Simulation summary

Within r2SCAN, ScTaN2 (P63/mmc) is found to have a density of states within about 0.4 eV of the Fermi level of 0.035 states/eV per atom.
Cd₄HgO₅ (C2/m) was studied in r2SCAN+D3(BJ)-ATM, where its density of states within about 0.4 eV of the Fermi level equals 0.305 states/eV per atom.
A neutral vacant copper site (VCu) in TaNi₄Cu (F-43m) (calculated in a cell of 24 atoms) was studied in HSE06, where its density of states within about 0.4 eV of the Fermi level equals 0.469 states/eV per atom.
Within rMS-RPBEl, Ag substituting for Cu in V2PdCu (P4/mmm) (1 in 8) is found to have a density of states within about 0.4 eV of the Fermi level of 0.964 states/eV per atom.
Within HSE06, a neutral vacant tin site (Va_Sn) in Ta₃V₄Sn (P4/mmm) (calculated in a cell of 32 atoms) is found to have a density of states within about 0.4 eV of the Fermi level of 0.857 states/eV per atom.
Within BEEF-vdW, a neutral vacant tantalum site (VTa) (site 1 of 3) in Hf₃Ta₄NbC₈ (P2/m) (calculated in a cell of 32 atoms) is found to have a density of states within about 0.4 eV of the Fermi level of 0.235 states/eV per atom.
Within LDA, a tungsten dopant on a niobium site (WNb) in PdNb₂S₆ (C2/m) (on 1 of 6 sublattice sites) is found to have a density of states within about 0.4 eV of the Fermi level of 0.193 states/eV per atom.
Within HISS, a carbon dopant on a boron site (CB) in Zr₃InB (Pm-3m) (25% C doping) is found to have a density of states within about 0.4 eV of the Fermi level of 0.404 states/eV per atom.
Within rev-vdW-DF2, a germanium dopant on an aluminum site (GeAl) in NiCu₂Al (I4/mmm) (11.1% Ge doping) is found to have a density of states within about 0.4 eV of the Fermi level of 0.423 states/eV per atom.
TiMo₃Se₅Te₃ (P1) was studied in HISS, where its density of states within about 0.4 eV of the Fermi level equals 0.234 states/eV per atom.
Neutral interstitial zirconium (Zrᵢ) in Zr₆Al₂P (P-62m) (calculated in a cell of 27 atoms) was studied in LDA, where its density of states within about 0.4 eV of the Fermi level equals 0.918 states/eV per atom.
Within HSE06, BaMgAuSiGe (C222₁) is found to have a density of states within about 0.4 eV of the Fermi level of 0.244 states/eV per atom.
A gold dopant on a silver site (AuAg) in Ca₄MgAg (P4/mmm) (on 1 of 4 sublattice sites) was studied in HSE06, where its density of states within about 0.4 eV of the Fermi level equals 0.732 states/eV per atom.
Within LDA, a neutral vacant nickel site (VNi) in Mg₂Rh₅NiB₂ (P4/mbm) (calculated in a cell of 40 atoms) is found to have a density of states within about 0.4 eV of the Fermi level of 0.717 states/eV per atom, a spin polarisation near the Fermi level of -15.54 % and a largest spin moment on one atom of 0.709 μB.
Within optPBE-vdW, Hf₂As (P31m) is found to have a density of states within about 0.4 eV of the Fermi level of 0.746 states/eV per atom.
A tin dopant on a selenium site (SnSe) in 2H-TaSe₂ (P6₃/mmc) (on 1 of 16 sublattice sites) was studied in HSE06+D3(BJ) (remark: doubtful: the cells may differ in a second way, such as a distortion that only some of them made, so their differences needn't come from the stated change), where its density of states within about 0.4 eV of the Fermi level equals 0.376 states/eV per atom.